Computed values

[PBEsol] Ru2Al3 [I4/mmm, No. 139], As_Ru, 10% As: mean density of states in a window of roughly ±0.4 eV centred on EF = 0.322 states/eV per atom
[r2SCAN+rVV10] LaAgInGa [F-43m, No. 216], (110)-oriented surface, 12.6 Å film: surface energy σ = 0.90 J m-2
[r2SCAN+rVV10] MoO2Cl2 [Cc], neutral Mo interstitial, 30-atom cell: net spin magnetic moment per cell = 2 μB
[optPBE-vdW] C15 LaFe2: mean density of states in a window of roughly ±0.4 eV centred on EF = 1.149 states/eV per atom, spin polarization near the Fermi level = -52.28 %, largest atomic spin magnetic moment = 2.165 μB
[HSE06] Ba5Au2Ga [Fmmm, No. 69]: mean density of states in a window of roughly ±0.4 eV centred on EF = 0.836 states/eV per atom
[HISS] Co8N [Fm-3m, No. 225], (111)-oriented surface, 16.4 Å film: computed bandgap energy = 0.00 eV
[r2SCAN] CdHg5S2Te4 [P3m1, No. 156], Se_Te (site 3 of 4), 1 in 12: energy of substitution = -0.23 eV
[HSE06] lithium chloride (LiCl) [F-43m, No. 216], (110)-oriented surface, 15.4 Å film: mean nearest-neighbour distance = 2.331 Å, slab thickness d between the centres of the outermost atoms = 13.59 Å, shortest interatomic distance = 2.261 Å
[HSE06] TiMnCoGe [F-43m, No. 216]: volume per atom = 11.9 A^3/atom
[PBEsol] AuCu2Zn [P4/mmm], neutral Cu vacancy, 32-atom cell, from the pure elements: formation energy E_f = 0.68 eV
[HSE06] Ti2Ni2Ga [P4/mbm, No. 127], neutral Ti_Ga, 30-atom cell, from the pure elements (remark: doubtful: it includes the strain energy of another functional's geometry): formation energy E_f = 1.58 eV
[LDA] Pd6Ge2S [P-62m, No. 189]: mean density of states in a window of roughly ±0.4 eV centred on EF = 0.366 states/eV per atom
[r2SCAN] Sr2TiTaO6 [Fm-3m], neutral Sr vacancy, 30-atom cell, from the pure elements: formation energy E_f = 3.04 eV
[r2SCAN] Ti2Ru3Sb2 [R3m]: volume per atom = 16.8 A^3/atom
[HSE06] CrNbCN [R3m, No. 160], (11-20)-oriented surface, 6.1 Å film (remark: doubtful: the run may have ended in a false, metastable or unconverged electronic or spin state): magnetic moment = 0.28 μB/atom
[r2SCAN] ordered K0.5Na0.5TaO3 [Fm-3m, No. 225], Ba_K, 1 in 4: cell length a = 7.964 Å, average bond length at the dopant site (12 nearest neighbors) = 2.802 Å, volume change per atom = 1.071 %